Calculated properties

Ba10InAl10Pb [Pmm2] | DFT-PBE | calculated band gap: 0.00 eV